DFT results

1. a-InGaZnO4 obtained at a quenching rate of 3 K ps⁻¹, O atom (bonded to 1 In, 1 Ga and 2 Zn; 3.78 Å from the defect) at interstitial H (charge -1; as a hydroxyl; nearest metals Zn at 2.3 Å, Zn at 2.6 Å, Zn at 2.6 Å, In at 2.7 Å and Zn at 2.9 Å): LAK on r2SCAN geometries (remark: such values missed their lab check; a learned potential made the glass; metals trap two of the electrons, and in HSE06 such forms are almost never as stable as charge +1; includes a lasting rearrangement of the glass) NQCC C_Q for ¹⁷O -2.97 MHz